Calculated properties

With optB88-vdW//rev-vdW-DF2, we obtain for the O-transfer step from adsorbed CH2CHCH(CH2)O to the Mo(110) surface, CH2CHCH(CH2)O* → CH2CHCHCH2* + O* (remark: the same calculation in rev-vdW-DF2 missed its lab check) an activation barrier from the adsorbed reactant of 0.06 eV.